With r2SCAN ΔSCF, we obtain for an O atom (neighbours Ga at 1.85 Å (which has 4 O), Ga at 1.89 Å (4 O), Zn at 2.03 Å (4 O); 2.53 Å from the defect) at an O vacancy (charge +2; the missing O was bonded to 1 In, 1 Ga and 1 Zn; nearest metals Zn at 2.4 Å, In at 2.5 Å, Ga at 2.7 Å, Zn at 3.0 Å and In at 3.2 Å) in low-density a-InGaZnO₄ model with ρ = 5.53 g·cm⁻³ (remark: not checked against measurements; a learned potential made the glass; without the cell's charged background, about 0.2 eV higher per unit of positive charge) a ΔE_B(O 1s) with respect to the pristine-film O average of 1.33 eV.